First-principles data

compound & space group & method & result \\
\hline
barium gallium silicide BaGa$_2$Si$_2$ & Cmcm & DFT-r2SCAN & real part of the relative permittivity at 633 nm 22; Im(ε) at 633 nm 19 \\
YCm$_4$N$_5$ & I4/m & DFT-r2SCAN & D(E$_F$) 0.079 per eV per atom \\